Calculated properties

crystal, symmetry, system, theory, remark, result
Yb2Au2Pb, "P4/mbm, no. 127", "arsenic at the lead position, 1 out of 6", SG4, -, density of states within about 0.4 eV of the Fermi level 0.385 states/eV per atom
LaBiO3, Pnma, "(100) surface, 9.7 Å film", r²SCAN, -, mean distance to the nearest neighbour 2.164 Å; distance between the film's outermost nuclei 8.244 Å; shortest distance between two atoms 2.100 Å
HfTiGe2O8, P2, "neutral H interstitial, 24-atom cell", SCAN+rVV10, -, calculated widest gap near the Fermi level 3.378 eV; calculated gap between filled and empty levels 0.000 eV
(1 1 0) TiRh2Al3 surface, "P4/mmm, no. 123", film 6.2 angstroms in thickness, r2SCAN+SOC, -, work function 4.50 eV
Sc2BiSbSe6, Cm, -, r2SCAN+D3(BJ), -, shear modulus (Hill average) 22.55 GPa; Young's modulus (Hill average) 56.20 GPa; energy of mixing from ScBiSe3 and ScSbSe3 in the R3m structure -1.532 meV/atom; Poisson's ratio (Hill average) 0.246
trigonal barium disilicide, "P-3m1, no. 164", "tantalum at the barium position, 1 out of 9", rev-vdW-DF2, doubtful: it includes the strain energy of another functional's geometry, substitution energy 3.00 eV
MgRh4NiIn2, "P4/mmm, no. 123", "neutral nickel-on-magnesium antisite, supercell size: 32 atoms, reference: pure elements", r²SCAN, -, formation energy 1.66 eV
SrMg5Pd2, Immm, "(010) surface, 8.2 Å film", r²SCAN, -, work function 3.34 eV
Co2PtPdSi2, "P4mm, no. 99", -, GGA-PBEsol, -, lattice constant a 3.528 Å; lattice constant c 5.977 Å
CrNi3, P4/mmm, -, r²SCAN, -, density of states within about 0.4 eV of the Fermi level 1.364 states/eV per atom
Sc2SeS, R3m, -, PET-OMat-S (machine-learned potential), -, bulk modulus 88 GPa
(11-20) MnNiF6 surface, "R-3, no. 148", film 7.4 angstroms in thickness, r²SCAN, -, mean distance to the nearest neighbour 1.800 Å; distance between the film's outermost nuclei 7.426 Å; shortest distance between two atoms 1.719 Å
NiCuF6, R-3, "(11-20) surface, 12.2 Å film", vdW-DF-cx, doubtful, work function 8.79 eV
(10-10) ordered Ba0.5Ca0.5F surface, "R-3m, no. 166", film 11.3 angstroms in thickness, HSE, doubtful: it includes the strain energy of another functional's geometry, surface energy 0.48 J/m2
Ba3O, "Cmme, no. 67", -, SevenNet-0 (machine-learned potential), doubtful: it relaxed to a cell whose proportions differ from the given one's by over 8%, lowest optical phonon at the zone centre (negative if imaginary) 26.27 cm⁻¹
CrCo3, -, "(0001) thin film, thickness ~8 Å, Ir replacing the outermost Co atoms", PBEsol+SOC, -, net magnetic moment 0.01 μB/atom
Ba2BiTaO6, R-3, "neutral Ta-on-Bi antisite, 40-atom cell", GGA-PBEsol, doubtful, net spin moment of the cell 0.500 μB; largest spin moment on one atom 0.155 μB
ordered Zn0.875Hg0.125Se0.25Te0.5S0.25, "P1, no. 1", -, SevenNet-l3i5+D3(BJ) (machine-learned potential), -, energy of mixing from Zn4SeTe2S and Hg4SeTe2S in the Cm structure 0.434 meV/atom
(1 0 0) WTiO4 surface, "P2_12_12, no. 18", film 11.6 angstroms in thickness, GGA-PBEsol, -, work function 5.11 eV
Ga2Te5, Cmc21, -, rVV10, -, shear modulus (Hill average) 11.89 GPa; Young's modulus (Hill average) 30.22 GPa; Poisson's ratio (Hill average) 0.271
(1 0 0) Hf2Rh2Au surface, "P4/mbm, no. 127", film 7.4 angstroms in thickness, PET-OMat-S (machine-learned potential), -, surface energy 1.67 J/m2
Hf3In4, P4/mbm, -, vdW-DF3-opt1, -, density of states within about 0.4 eV of the Fermi level 0.687 states/eV per atom
MgNi2P2, "I4/mmm, no. 139", -, GGA-PBEsol, without LO-TO splitting, highest zone-center phonon frequency 490 cm-1
Pd3InAs, P1, -, GGA-PBEsol, -, density of states within about 0.4 eV of the Fermi level 0.392 states/eV per atom